Simulation summary

monoclinic Cu₃Ga₂ (C2/m) by DFT-PBEsol -> bulk modulus 129 GPa
MgPd2Ga (P4/mmm) by SOGGA -> bulk modulus 142 GPa